DFT results

Within r2SCAN with HSE06 band edges, a vanadium monovacancy (v_V) in yttrium orthovanadate (#141) (remark: further charges may be stable) is found to have a number of unpaired electrons in the +3 charge state of 0.00, a number of unpaired electrons in the +2 charge state of 1, a number of unpaired electrons in the +1 charge state of 0.00, a number of unpaired electrons in the -1 charge state of 0.00, a number of unpaired electrons in the -3 charge state of 0.00 and a number of unpaired electrons in the -5 charge state of 0.00. Fe on Ca's site in cubic antiperovskite Ca3GeO (Pm-3m) was studied in r2SCAN with HSE06 band edges, where its number of unpaired electrons in the 0 charge state equals 4 and its number of unpaired electrons in the -1 charge state equals 3. A native O interstitial (O_i) in PtIn6Ge2O9 (#225) was studied in r2SCAN with HSE06 band edges, where its number of unpaired electrons in the +3 charge state equals 1, its number of unpaired electrons in the +2 charge state equals 0.00, its number of unpaired electrons in the +1 charge state equals 1, its number of unpaired electrons in the 0 charge state equals 0.00, its number of unpaired electrons in the -1 charge state equals 1 and its number of unpaired electrons in the -2 charge state equals 0.00. Within r2SCAN with HSE06 band edges, Fe on Cu's site in Cu3GaAl2Se6 (C2) (site 2a at 0 0 0) is found to have a number of unpaired electrons in the +1 charge state of 4 and a number of unpaired electrons in the 0 charge state of 3.